Computed values

CsLiMgPo₂ in I-4m2, No. 119 / r²SCAN+rVV10 / electron DOS mass mde: 0.17 m_e / effective DOS Nc (T = 300 K): 1.7e+18 cm^-3 / E_CB2 − E_CB1: 0.88 eV / effective hole mass: 1.1 m_e / effective hole mass for density of states calculations: 3.3 m_e / effective density of states in the valence band at 300 K: 1.5e+20 cm^-3
CsRb₂KAu₄ in R-3m, No. 166 / r²SCAN / electron DOS mass mde: 0.68 m_e / effective DOS Nc (T = 300 K): 1.4e+19 cm^-3 / E_CB2 − E_CB1: 1.90 eV / effective hole mass: 0.20 m_e / effective hole mass for density of states calculations: 0.19 m_e / effective density of states in the valence band at 300 K: 2.1e+18 cm^-3
K₂AgFeCl₆ in P2₁/c, No. 14 / r²SCAN+U+rVV10 / electron DOS mass mde: 3.0 m_e / effective DOS Nc (T = 300 K): 1.3e+20 cm^-3 / CB1–CB2 separation within the CBM spin channel: 0.11 eV / effective hole mass: 1.0 m_e / effective hole mass for density of states calculations: 2.0 m_e / effective density of states in the valence band at 300 K: 7.1e+19 cm^-3
CsCdNpTe₃ in Cmcm, No. 63 / r²SCAN+rVV10 / electron DOS mass mde: 2.2 m_e / effective DOS Nc (T = 300 K): 8.5e+19 cm^-3 / CB1–CB2 separation within the CBM spin channel: 0.05 eV / absolute energy difference between the majority- and minority-spin conduction band edges: 0.32 eV / effective hole mass: 0.71 m_e / effective hole mass for density of states calculations: 1.8 m_e
chromium diselenide in R3m, No. 160 / r²SCAN+rVV10 / electron DOS mass mde: 3.5 m_e / effective DOS Nc (T = 300 K): 1.6e+20 cm^-3 / CB1–CB2 separation within the CBM spin channel: 0.03 eV / effective hole mass: 0.88 m_e / effective hole mass for density of states calculations: 2.3 m_e / effective density of states in the valence band at 300 K: 8.5e+19 cm^-3
LaWO₄Br in C2/m, No. 12 / r²SCAN / electron DOS mass mde: 1.7 m_e / effective DOS Nc (T = 300 K): 5.6e+19 cm^-3 / E_CB2 − E_CB1: 0.13 eV / effective hole mass: 1.3 m_e / effective hole mass for density of states calculations: 8.9 m_e / effective density of states in the valence band at 300 K: 6.7e+20 cm^-3
Rb₂Li₂CeS₄ in C2/m, No. 12 / r²SCAN+rVV10 / electron DOS mass mde: 28 m_e / effective DOS Nc (T = 300 K): 3.7e+21 cm^-3 / E_CB2 − E_CB1: 0.01 eV / effective hole mass: 2.4 m_e / effective hole mass for density of states calculations: 3.2 m_e / effective density of states in the valence band at 300 K: 1.4e+20 cm^-3
Rb₂MnCrS₄ in Fddd, No. 70 / r²SCAN+rVV10 / electron DOS mass mde: 18 m_e / effective DOS Nc (T = 300 K): 1.9e+21 cm^-3 / CB1–CB2 separation within the CBM spin channel: 0.00 eV / effective hole mass: 3.0 m_e / effective hole mass for density of states calculations: 2.7 m_e / effective density of states in the valence band at 300 K: 1.1e+20 cm^-3
CsAgDyCl₅ in C2/c, No. 15 / r²SCAN+rVV10 / electron DOS mass mde: 0.60 m_e / effective DOS Nc (T = 300 K): 1.2e+19 cm^-3 / E_CB2 − E_CB1: 0.58 eV / effective hole mass: 2.5 m_e / effective hole mass for density of states calculations: 2.2 m_e / effective density of states in the valence band at 300 K: 8e+19 cm^-3
C₂₁H₂₈N₂O₆ in P1, No. 1 / r²SCAN+rVV10 / electron DOS mass mde: 12 m_e / effective DOS Nc (T = 300 K): 1.1e+21 cm^-3 / E_CB2 − E_CB1: 1.05 eV / effective hole mass: 2.2 m_e / effective hole mass for density of states calculations: 5.7 m_e / effective density of states in the valence band at 300 K: 3.4e+20 cm^-3
BaSr₂Mn₂Si₄O₁₄ in C2, No. 5 / r²SCAN+U / electron DOS mass mde: 3.8 m_e / effective DOS Nc (T = 300 K): 1.8e+20 cm^-3 / CB1–CB2 separation within the CBM spin channel: 0.59 eV / absolute energy difference between the majority- and minority-spin conduction band edges: 1.80 eV / effective hole mass: 12 m_e / effective hole mass for density of states calculations: 13 m_e
BZBP in Pmn2₁, No. 31 / r²SCAN / electron DOS mass mde: 0.58 m_e / effective DOS Nc (T = 300 K): 1.1e+19 cm^-3 / E_CB2 − E_CB1: 0.51 eV / effective hole mass: 22 m_e / effective hole mass for density of states calculations: 19 m_e / effective density of states in the valence band at 300 K: 2.1e+21 cm^-3
diindium trioxide in P6₃/mmc, No. 194 / r²SCAN / electron DOS mass mde: 0.18 m_e / effective DOS Nc (T = 300 K): 2e+18 cm^-3 / E_CB2 − E_CB1: 1.92 eV / effective hole mass: 3.9 m_e / effective hole mass for density of states calculations: 9.0 m_e / effective density of states in the valence band at 300 K: 6.8e+20 cm^-3
CsAmW2O8 in C2/c / r²SCAN / electron DOS mass mde: 11 m_e / effective DOS Nc (T = 300 K): 9.5e+20 cm^-3 / CB1–CB2 separation within the CBM spin channel: 0.00 eV / absolute energy difference between the majority- and minority-spin conduction band edges: 1.65 eV / effective hole mass for density of states calculations: 12 m_e / effective density of states in the valence band at 300 K: 1e+21 cm^-3
CsK2Mn(PO4)2 in C2/m / r²SCAN+U / electron DOS mass mde: 21 m_e / effective DOS Nc (T = 300 K): 2.4e+21 cm^-3 / CB1–CB2 separation within the CBM spin channel: 2.19 eV / effective hole mass: 12 m_e / effective hole mass for density of states calculations: 8.9 m_e / effective density of states in the valence band at 300 K: 6.6e+20 cm^-3
Ni6OF11 in Amm2 / r²SCAN+U / electron DOS mass mde: 4.2 m_e / effective DOS Nc (T = 300 K): 2.1e+20 cm^-3 / CB1–CB2 separation within the CBM spin channel: 2.69 eV / absolute energy difference between the majority- and minority-spin conduction band edges: 3.27 eV / effective hole mass: 2.2 m_e / effective hole mass for density of states calculations: 3.1 m_e
Rb₃La₂PuO₆ in C2/m, No. 12 / r²SCAN / electron DOS mass mde: 1.2 m_e / effective DOS Nc (T = 300 K): 3.4e+19 cm^-3 / CB1–CB2 separation within the CBM spin channel: 0.02 eV / effective hole mass for density of states calculations: 21 m_e / effective density of states in the valence band at 300 K: 2.3e+21 cm^-3 / spacing between the uppermost valence band and the next one of like spin: 0.11 eV
Pa2O3Br4 in C2/m / r²SCAN+rVV10 / electron DOS mass mde: 20 m_e / effective DOS Nc (T = 300 K): 2.3e+21 cm^-3 / E_CB2 − E_CB1: 0.00 eV / effective hole mass: 1.1 m_e / effective hole mass for density of states calculations: 1.8 m_e / effective density of states in the valence band at 300 K: 6.3e+19 cm^-3
CsMo3Br3Cl4 in P-31c / r²SCAN+U+rVV10 / electron DOS mass mde: 22 m_e / effective DOS Nc (T = 300 K): 2.6e+21 cm^-3 / E_CB2 − E_CB1: 0.00 eV / effective hole mass: 11 m_e / effective hole mass for density of states calculations: 9.9 m_e / effective density of states in the valence band at 300 K: 7.9e+20 cm^-3
argyrodite Cu₈SiS₆ / r²SCAN / electron DOS mass mde: 0.29 m_e / effective DOS Nc (T = 300 K): 3.9e+18 cm^-3 / E_CB2 − E_CB1: 0.83 eV / effective hole mass: 2.0 m_e / effective hole mass for density of states calculations: 2.1 m_e / effective density of states in the valence band at 300 K: 7.6e+19 cm^-3
Co3TeO6 in C2/c / r²SCAN+U / electron DOS mass mde: 0.40 m_e / effective DOS Nc (T = 300 K): 6.2e+18 cm^-3 / CB1–CB2 separation within the CBM spin channel: 0.96 eV / effective hole mass: 11 m_e / effective hole mass for density of states calculations: 7.9 m_e / effective density of states in the valence band at 300 K: 5.6e+20 cm^-3
CsBa₂Al₂F₁₁ in I4/mmm, No. 139 / r²SCAN / electron DOS mass mde: 0.60 m_e / effective DOS Nc (T = 300 K): 1.2e+19 cm^-3 / E_CB2 − E_CB1: 0.71 eV / effective hole mass: 4.5 m_e / effective hole mass for density of states calculations: 13 m_e / effective density of states in the valence band at 300 K: 1.2e+21 cm^-3
Cs₂CdP₂O₇ in Pnma, No. 62 / r²SCAN / electron DOS mass mde: 0.54 m_e / effective DOS Nc (T = 300 K): 9.9e+18 cm^-3 / E_CB2 − E_CB1: 0.17 eV / effective hole mass: 6.6 m_e / effective hole mass for density of states calculations: 8.2 m_e / effective density of states in the valence band at 300 K: 5.9e+20 cm^-3
NaBaBiHfO₆ in F-43m, No. 216 / r²SCAN / electron DOS mass mde: 0.78 m_e / effective DOS Nc (T = 300 K): 1.7e+19 cm^-3 / E_CB2 − E_CB1: 3.62 eV / effective hole mass: 2.2 m_e / effective hole mass for density of states calculations: 8.7 m_e / effective density of states in the valence band at 300 K: 6.4e+20 cm^-3